We ran RPBE//rev-vdW-DF2 on the reaction CH2C(O)CHC(C)O* + O* → CH2C(O)CC(C)O* + OH* on the Mo(321) surface and found that its activation barrier from the separately adsorbed reactants is 1.77 eV.
We ran ωB97M-V//ωB97X-D3(BJ) on the gas-phase dissociative electron attachment e⁻ + AlH2(iBu) → AlH2 + iBu⁻ (remark: not checked against measurements) and found that its thermochemical threshold energy at 0 K is 3.33 eV.